Simulation summary

| Crystal | Case | Method | Remark | Shortest Ag–W interatomic distance [Å] | Minimum Ag-Ag distance [Å] | Bader charge on the silver solute [e] | Solute-induced expansion normal to the boundary (relative to the clean boundary) [Å] |
|---|---|---|---|---|---|---|---|
| Ag segregated to the Σ3 (112)[1-10] coherent twin STGB in body-centred cubic W | substitutional at W site, 8.13 solute atoms/nm² | DFT (r2SCAN) | the solute changed the boundary's structure | 2.73 | 2.74 | -0.39 | 0.09 |